crystal & method & net charge on the Ir atom in reactant 1 by Hirshfeld partitioning [e] & length of the reacting C–H bond in the second reactant [Å] & Mayer bond order in reactant 2 of the C–H bond involved in the reaction & C Hirshfeld charge (reactant 2) [e] \\
\hline
gas-phase reaction of IrH(CO)3 with CH4 giving the oxidative-addition product IrH2(CH3)(CO)3 & ωB97X-D3(BJ) & -0.10 & 1.10 & 1.00 & -0.17 \\